Simulation summary

At the OFR2 level, the (001) surface of LaRhSn2 (Cmcm) (9.2 Å film) shows a workfunction of 4.02 eV. According to HISS+SOC, the (010) face of InGa4AlSb6 (Cm, no. 8) (13.1 Å thick layer) has a calculated minimum direct band gap of 1.614 eV. According to GGA-PBEsol, Rh5CuAl4 (P4/mmm, no. 123) has a volume of 13.0 Å³/atom. At the GGA-PBEsol level, SrCuO4 (P-1) (remark: without LO-TO splitting) shows an ω_max(Γ) of 1182 cm⁻¹. According to HSE06, the (100) surface of SrTe3 (P-421m) (11.6 Å film) has a calculated minimum direct band gap of 1.505 eV. According to r²SCAN, a neutral Ru vacancy (V_Ru) in TiRuZn (I4mm, no. 107) (relative to the pure elements, supercell of 27 atoms) has a ΔEf of 2.29 eV. At the r2SCAN+D4 level, a neutral P-on-Sb antisite (P_Sb) in B4PAs2Sb (Cm, no. 8) (relative to the pure elements, supercell of 48 atoms) (remark: doubtful: the cell isn't fully relaxed) shows a ΔEf of -1.70 eV. At the SevenNet-l3i5 (machine-learned potential) level, BaSrCaAg3O6 (Cm, no. 8) (remark: doubtful: the cell and its end members may not have kept one structure) shows a mixing energy relative to BaSr2Ag3O6 and BaCa2Ag3O6 in the C2/m structure of -0.817 meV/atom. At the r2SCAN+SOC level, a neutral Cs vacancy (V_Cs) in Cs2TcBr4I2 (I4/mmm, no. 139) (relative to the pure elements, supercell of 36 atoms) (remark: doubtful: it includes the strain energy of another functional's geometry) shows a ΔEf of 4.22 eV. At the HSE06+D3(BJ) level, a two-dimensional structure of PdGeSe4 (P2/m, no. 10) (1-layer) (remark: doubtful: it includes the strain energy of another functional's geometry) shows a formation enthalpy of -0.08 eV/atom. According to r²SCAN, Cd5HgS3Te2Se (Cm, no. 8) has a mh* (harmonic average over directions) of 0.268 mₑ and a mixing energy relative to Cd5HgS3Te3 and Cd5HgS3Se3 in the Cm structure of -4.777 meV/atom. According to PET-OMat-S (machine-learned potential), a neutral P vacancy (V_P) in CaFeIrP2 (I-4m2, no. 119) (relative to the pure elements, supercell of 25 atoms) has a ΔEf of 2.38 eV. At the DD-RSH-CAM level, a Pt-on-Ni substitution (Pt_Ni) in NiHgF6 (R-3, no. 148) (1 out of 4) shows a calculated widest gap in the density of states around EF of 3.825 eV and a calculated E_LUMO − E_HOMO of 3.825 eV. At the vdW-DF2 level, a (11-20)-oriented film of PtB (platinum monoboride) (thickness of about 9 Å, with substitution of the outermost Pt by Ag) shows a calculated band gap of 0.00 eV. At the r2SCAN+SOC level, the (10-10) surface of Mg3Y3Au2Cu (P-62m) (6.5 Å film) shows a DOS near EF (about ±0.2 eV) of 0.795 states/eV per atom. At the PET-OMAD-S (machine-learned potential) level, a neutral Cu vacancy (V_Cu) in LaCuAuGe2 (I-4m2, no. 119) (relative to the pure elements, supercell of 25 atoms) shows a ΔEf of 0.37 eV. According to SCAN+rVV10, a two-dimensional structure of InGa3Se4 (Cm, no. 8) (1-layer) (remark: doubtful) has an E_vac − E_CBM of 4.02 eV. At the PET-MAD-S 1.6 (machine-learned potential) level, HgZnSe2 (Cm, no. 8) (remark: without LO-TO splitting) shows an ω_max(Γ) of 212 cm⁻¹. At the GGA-PBEsol level, the (11-20) face of HfZrPd4In2 (P-6m2, no. 187) (4.5 Å thick layer) shows a surface energy γ of 1.48 J m-2. At the r²SCAN level, a neutral Cu vacancy (V_Cu) in CuPtSb (F-43m, no. 216) (cell size N_atoms = 24) shows a mean radial displacement of the defect's first coordination shell (positive outward) of 0.032 Å and a largest host-atom relaxation distance of 0.032 Å. According to HSE06, a B-on-Se substitution (B_Se) (site 1 of 2) in Sc8As3PSe4 (R-3m, no. 166) (1 out of 8) has a DOS near EF (about ±0.4 eV) of 0.245 states/eV per atom. According to HSE06, NbAuIn (P63/mmc, no. 194) has a DOS near EF (about ±0.4 eV) of 0.617 states/eV per atom. At the r²SCAN level, Ba2IrZn6 (P-3m1, no. 164) shows a density of 6.927 g/cm^3, an average distance from each atom to its closest neighbor of 2.711 Å, a unit cell dimension a of 6.355 Å, a lattice parameter c of 5.889 Å and a mean interatomic distance between barium and its 18 nearest neighbouring atoms of 3.620 Å. According to TPSS, the neutral He interstitial (He_i) in RbCO2 (Pbam, no. 55) (relative to the pure elements, supercell of 32 atoms) (remark: doubtful: it includes the strain energy of another functional's geometry) has a ΔEf of 0.53 eV. According to LDA, a neutral Pb vacancy (next to 6 S) in Pb4SnS4Se (C2/m) (30-atom cell, from the pure elements) (remark: doubtful: it includes the strain energy of another functional's geometry) has a ΔEf of 2.09 eV. At the vdW-DF2 level, a Ti-on-Y substitution (Ti_Y) (site 2 of 4) in Y6PdNi (Pmc21, no. 26) (1 out of 24) (remark: doubtful) shows a total spin moment ms of the cell of 0.005 μ_B and a maximum local spin moment of 0.006 μ_B. According to HSE06, Co substituting for Ir (site 2 of 2) in RuIr3 (I4/mmm) (1 in 24) (remark: doubtful) has an energy of substitution of 0.10 eV. At the r2SCAN+D3(BJ) level, a neutral Te-on-Se antisite (Te_Se) (site 1 of 2) in PtSeTe (P-3m1, no. 164) (cell size N_atoms = 36) shows a DOS near EF (about ±0.4 eV) of 0.334 states/eV per atom. According to r²SCAN, the (001) face of Hf2Au8Zn (Immm, no. 71) (12.7 Å thick layer) has a surface energy γ of 1.43 J m-2. At the HSE06 level, Re substituting for Al in Nb2AlC MAX phase (P63/mmc) (1 in 8) shows a DOS near EF (about ±0.4 eV) of 0.346 states/eV per atom. According to LDA, Pt2CuAl (P4/mmm) has a DOS near EF (about ±0.4 eV) of 0.202 states/eV per atom. At the r2SCAN+D4 level, the neutral C interstitial (C_i) in Ag12Zn3Al (P4/mmm, no. 123) (relative to the pure elements, supercell of 32 atoms) shows a ΔEf of 3.21 eV.